Simulation summary

Calculations on In3GaAl3P7 [Cm] (keeping the In3GaAl3As7 lattice) with PBEsol yield a hole effective mass m_h* harmonically averaged over directions of 0.201 m_0. Calculations on HfO2 [Pca21] (uniaxially strained by +2% along [100], zero transverse strain) with PBE yield a hole effective mass m_h* harmonically averaged over directions of 2.041 m_0 and a σ_uniaxial (tensile > 0) of 5.548 GPa.